First-principles data

When unstrained Se (P3121) is measured, the band gap is 1.8 eV (298 K). At the rev-vdW-DF2 level, trigonal Se [P3121] (uniaxial ε_[0001] = +3%, ε⊥ = 0) shows a computed E_gap of 0.28 eV.
According to HSE06, orthorhombic YRhIn2 [Cmcm] (under biaxial strain of +1.6% in the (100) plane, other dimensions fixed) (remark: without LO-TO splitting) has a maximum zone-center phonon frequency (no LO-TO splitting) of 167 cm-1.
According to r2SCAN-L, B2 InLa has a volume per atom of 31.0 A^3/atom.
At the r2SCAN level, orthorhombic Zr2Nb2CO3 [Cmmm] shows a calculated density of 7.564 g/cm^3, a nearest-neighbor distance averaged over all atoms of 2.209 Å, a cell parameter a of 6.090 Å, a b of 9.000 Å, a length of lattice vector c of 3.431 Å and an average distance from the O site to its 6 nearest neighbors of 2.300 Å.
At the LDA level, monoclinic Au4CuIn [C2/m] shows a volume per atom of 16.5 A^3/atom.
At the PBEsol level, orthorhombic Ir2Co5NiGe4 [Fmm2] shows a volume per atom of 12.5 A^3/atom.
According to PET-OMat-S (machine-learned potential), trigonal Ga2AlAs3 [P3m1] (+2.4% equibiaxial strain in (0001)) has a total energy per atom referenced to zero strain of 12.10 meV per atom and a mean biaxial stress (tension positive) of 3.248 GPa.
At the r2SCAN+rVV10 level, rhombohedral Zn3Ga2O6 [R3m] shows a me* of 0.22 mₑ.
According to r2SCAN, Ba2Zn2PSbF2 [P4mm] (remark: doubtful) has a softest optical mode frequency at q = 0 (negative if unstable) of -64.44 cm-1.
According to r2SCAN, orthorhombic Sc4CuAgGa6 [Fmm2] has a calculated density of 6.080 g/cm^3, a nearest-neighbor distance averaged over all atoms of 2.618 Å, a cell parameter a of 6.510 Å, a b of 8.649 Å, a length of lattice vector c of 14.93 Å and an average distance between Cu and its 3 nearest neighbours of 2.403 Å.
At the r2SCAN+SOC level, tetragonal Co3GeAl2 [P4/mmm] shows a magnetic moment per atom of 0.27 Bohr magnetons per atom.
According to r2SCAN, orthorhombic Pb8SSe6Te [Cmmm] has a softest optical mode frequency at q = 0 (negative if unstable) of 21.01 cm-1.